DFT results

Within DD-r2SCANH with spin-orbit coupling, GaY3S6 (space group Cmc21) is found to have an excess of the least direct gap over the band gap by DD-r2SCANH of 0.02 eV. Within r2SCAN, NbTaC2 (space group C2/m) is found to have a formation energy of -0.7 eV/atom.